Simulation summary

pyrochlore Lu2Hf2O7 in Fd-3m
functional: HSE
computed smallest direct band-gap energy E$_{g}$,dir: 4.20 eV